First-principles data

formula; functional; remark; log10 of the forward rate constant in s⁻¹ (200 °C, per site at unit coverages); log10 of the forward rate constant in s⁻¹ (300 °C, per site at unit coverages); log10 of the forward rate constant in s⁻¹ (400 °C, per site at unit coverages); log10 of the backward rate constant in s⁻¹ (300 °C, per site at unit coverages)
the reaction cyclo[C(CHCH)CCCHCH]* + O* → cyclo[C(CHC)CCCHCH]* + OH* on Ru(10-15); harmonic transition-state theory on optB88-vdW//rev-vdW-DF2; the same calculation in rev-vdW-DF2 missed its lab check on barriers; -0.3; 2.1; 3.8; 2.8
elementary step CH3OH* + F* → CH3O* + HF* on Mo(321); harmonic transition-state theory on r2SCAN+rVV10//rev-vdW-DF2; the same calculation in rev-vdW-DF2 missed its lab check on barriers; 5.0; 6.3; 7.3; 9.5